compound & case & theory & remark & result \\
\hline
unpassivated silicon (100) in the p(2×2) tilted-dimer structure & surface Si atom (bonded to 3 Si, and to Zr of the adsorbate; 0.1 Å below the adsorbate-free surface's top heavy atom; one of 2 alike) beside intact adsorbed Zr(NMe2)4, at a coverage of 0.85/nm² & r2SCAN ΔSCF on r2SCAN+rVV10 geometries & its lab check passed, but had no case like this & BE(Si 2p3/2) relative to E_vac of the surface prior to adsorption (single-line experimental calibration) 103.69 eV; XPS chemical shift of Si 2p3/2 from the substrate component -0.55 eV; Si 2p3/2 CLS in the initial-state approximation, relative to the substrate peak -0.51 eV; Si 2p3/2 XPS shift due to final-state effects, measured from the substrate's own peak -0.04 eV \\
α-cristobalite SiO2(101) with 4.9 single silanols per nm² & Si atom (in Cl2Si; bonded to 2 Cl, and to O of the surface) of the adsorbed product of the step O-Si(nPr)Cl2* + H → O-SiCl2* + C3H8 (earlier: Si(nPr)Cl3 binds at O-H and loses Cl as HCl), coverage 0.61 per nm² & HSE06 ΔSCF on r2SCAN+rVV10 geometries & its lab check passed, but had no case like this; the product may have lower forms & BE(Si 2p3/2) relative to E_vac of the surface prior to adsorption (single-line experimental calibration) 108.99 eV; XPS chemical shift of Si 2p3/2 from the substrate component 0.30 eV \\